Simulation summary

r2SCAN+rVV10 run on pristine Ru(0001), C atom (bonded to N and 3 C; one of 2 alike) of intact adsorbed SiH2(NHtBu)2, surface concentration Γ = 0.63 nm⁻² (remark: at best metastable, as a reacted form is lower) finished: bond length d(C-N) = 1.46 Å, shortest C–C bond length = 1.53 Å, largest bonded C–C distance = 1.54 Å, z − z(top heavy atom of the adsorbate-free surface) = 4.0 Å